Calculated properties

| Formula | Symmetry | Theory | Remark | Enthalpy of mixing ΔH_mix from the R3m end members TaS2 and NbS2 [meV/atom] |
|---|---|---|---|---|
| Nb3TaS8 | R3m, rhombohedral | LDA | doubtful: it includes the strain energy of another functional's geometry | 0.530 |